Simulation summary

Sr4Ni4Sn2Si5Ge [Cm] by HSE (remark: doubtful: it includes the strain energy of another functional's geometry) -> mixing enthalpy with respect to Cm Sr2Ni2SnSi3 and Cm Sr2Ni2SnGe3 -2.364 meV per atom